Simulation summary

O8RhTa3 (P2/m) by MACE-MPA-0 (machine-learned potential) -> bulk modulus K 112 GPa
ZrPt2NiSi4 (Pm), -1.2% uniaxial strain along [001] by DFT (PBE) -> density of states within about 0.2 eV of the Fermi energy 0.542 states/eV per atom, energy relative to the unstrained structure 0.465 meV/atom, uniaxial stress (tension positive) -0.924 GPa